{"compound": "iridium(IV) oxide", "space_group": "P4_2/mnm, no. 136", "system": "Re_i diffusion", "method": "PBEsol on r²SCAN geometries", "remark": "not checked against measurements", "migration energy along [001] [eV]": 0.72, "migration barrier in all three dimensions [eV]": 1.39, "dissolution energy of Re at the rate-limiting saddle point (reference: bulk rhenium) [eV]": 5.20, "true interstitial energy above the ground-state configuration on a host lattice site [eV]": 0.29, "diffusion barrier between interstitial sites, excluding paths that rest on a host atom's site [eV]": 0.43}